Calculated properties

formula; space group; functional; remark; net moment [μB per atom]
LuCoTe; F-43m; r²SCAN; -; 0.0
KNa2FeF6; Fm-3m; r²SCAN+U; the magnetic order is undecided; 0.0
Li2YBi; Fm-3m; r²SCAN; -; 0.0
diniobium carbide; P-3m1; GGA-PBE; -; 0.0
Cs2MnVF6; Pmma; r²SCAN+U; -; 0.0
AgSbI4; Imma; r²SCAN+rVV10; -; 0.0
WHI2; Cmcm; r²SCAN+U+rVV10; -; 0.0
LuPd2Zn; Fm-3m; GGA-PBE; -; 0.0